DFT results

1. tetragonal (P42/nmc) HfO2 with Al on 6.25% of the cation sites and F on 3.12% of the anion sites, stress-free, one quasi-random Hf30Al2O62F2 cell: HSE06 on r²SCAN+rVV10 geometries (remark: not checked against measurements) computed band gap (counting any defect levels) 6.17 eV
2. LaF3 (0001) surface, top La atom (originally bonded to 9 F) carrying 3 HCOO (the surface has 3 F fewer), 1.33 nm² surface cell: r²SCAN+rVV10 Bader charge of the La atom 2.38 e, summed ligand Bader charge -2.34 e, distance the La atom is displaced outwards 0.04 angstrom, length of the shortest bond between La and a surface atom 2.42 angstrom, no. of La-surface bonds left 7
3. Ti-doped wurtzite ZnO with Ti on 2.08% of cation sites and charge-compensating vacancies on 2.08% of cation sites, σ = 0, single SQS configuration, Zn46TiO48: r²SCAN+rVV10 Bader charge of Zn (average) 1.29 e, Bader charge of Ti (average) 2.22 e, Bader charge of O (average) -1.28 e
4. cubic CaF2, Sc-for-Ca substitution (ScCa): r²SCAN with HSE06 band edges (remark: a charge may not be stable; this method missed its lab check) lowest charge state that is stable -2 e
5. amorphous InGaZnO4 cooled from the melt at 3 K/ps, O atom (bonded to 1 Ga and 2 Zn at 1.87 to 2.03 Å), defect-free quenched configuration #4: r2SCAN (remark: such values missed their lab check; a learned potential made the glass) electric quadrupole coupling constant C_Q of the O-17 nucleus -1.34 MHz, asymmetry η_Q of the quadrupole coupling tensor 0.74
6. zincblende AlP, B-for-P substitution (BP): r²SCAN with HSE06 band edges zero-phonon line for hole capture in charge state -2 1.46 eV, lattice relaxation energy for hole capture by the -2 charge state 0.35 eV, average vibrational quantum for hole capture by a center of charge -2 41 meV, lower bound on the electron–phonon coupling strength (Huang–Rhys S) for hole capture at defect charge -2 8.5, classical activation barrier to radiationless hole capture at a centre of charge -2 0.90 eV, PL FWHM (300 K, hole capture, initial charge -2) 0.34 eV
7. methylated a-SiO2 representing SiOCH, with surface densities of 2.8 nm⁻² for Si-CH3 and 1.4 nm⁻² for OH, reaction C-H* + RuO4 → C-(RuO4·H)* at a full inhibitor layer of 1,3-dimethylimidazol-2-ylidene (bound by IMe + H* → C5H9N2*; 0.7 per nm²), 10 Pa gas pressure, 1.45 nm² cell: transition-state theory on rev-vdW-DF2//r²SCAN+rVV10 (remark: not checked against measurements; an unconfirmed saddle; one patch of a glass that a learned potential made; the slab may have a lower form; with estimated vibrations) log10 of the rate constant from the adsorbed state in s⁻¹ at 250 °C 1.9
8. gas-phase EI fragmentation SiHFBr + e⁻ → [SiFBr]⁺ + H + 2e⁻: ωB97M-V//ωB97X-D3(BJ) (remark: not checked against measurements) minimum energy thermochemically required for the reaction at 0 K 11.61 eV
9. the gas-phase reaction Al(CH3O)Cl2 → Al(CH3O)Cl + Cl: a collision-limit estimate on ωB97M(2)//PBE0-D3(BJ) with Lindemann falloff (remark: not checked against measurements) log10 of the upper limit to the rate constant in s⁻¹ at 300 °C in 100 Pa of N2 -27.3
10. amorphous TiO2 with 4.1 OH per nm², tricarbonyl(2,3-dimethylbutadiene)ruthenium adsorbed, 1.46 nm² cell: rev-vdW-DF2//r²SCAN+rVV10 (remark: not checked against measurements; one patch of a glass that a learned potential made) molecular adsorption energy (negative if bound) -0.81 eV
11. initially bare Si0.5Ge0.5(100), with buckled dimers (p(2×2)), after adsorbing 3.3 Br per nm², removal of one surface atom as SiBr(g), 1.23 nm² surface cell: HSE06//r²SCAN+rVV10 (remark: not checked against measurements; an upper bound; one random arrangement of the alloy) removal energy at the easiest site found, with any ligands taken from the surface 4.57 eV
12. bare W(110) surface, one impact of a neutral 25 eV H atom, normal incidence, aimed 0.1 Å from the topmost W atom, impact parameters 0.10 Å to top-layer W and 1.48 Å to W lying 2.1 Å below the top, slab temperature 0 K, depth measured from the topmost host atom (negative above it): r²SCAN molecular dynamics (remark: one trajectory, not a mean; leaves out the loss to the electrons, which may be larger) projectile kinetic energy E_k at time 5.3 fs 26.77 eV, projectile kinetic energy E_k at time 6.1 fs 25.68 eV
13. Zr2CuS4 (Fd-3m), relaxed using the r2SCAN functional: r2SCAN ⟨v_F⟩ 4.59 ×10⁵ m/s
14. monoclinic (P21/c) Hf0.5Zr0.5O2 where Ga and Sc occupy 6.25% and 6.25% of the cation sites and compensating vacancies occupy 3.12% of the O sites, σ = 0, single SQS configuration, Hf14Zr14Ga2Sc2O62: r²SCAN+rVV10 (remark: not checked against measurements) direction-averaged optical permittivity 4.64
15. AlLaSi2 (P-3m1), relaxed using the r2SCAN functional: r²SCAN + spin-orbit coupling ⟨v_F⟩ 6.91 ×10⁵ m/s
16. otherwise H-covered Si(001)-2×1, band of the bend of SiH bonded to Ge and two Si (2 modes per cell) at the reacting site after the step Cl* + H* → HCl(g) (with one atom from each of two neighbouring top atoms that aren't dimerised (SiH-Cl and GeH-H); each site atom also has an outer H), 2.4 nm² cell: rev-vdW-DF2 (remark: the product may have lower forms) mean harmonic wavenumber weighted by IR intensity 592 cm⁻¹